## α-aluminum(III) oxide (R-3c, No. 167), (C_O–La_Al) defect complex, charge -1, spin 1/2, about C1 symmetry, nucleus: O with 3 Al at 1.80 to 1.93 Å and 1 La at 2.19 Å, 4.26 Å from the atom with the most spin
DFT-HSE06 results
oxygen-17 hyperfine interaction tensor eigenvalue closest to zero: -5.35 MHz
principal component of A(¹⁷O) with the second-largest magnitude: -5.40 MHz
oxygen-17 hyperfine interaction tensor eigenvalue farthest from zero: -12.8 MHz
core contribution to the ¹⁷O Fermi contact term: 1.80 MHz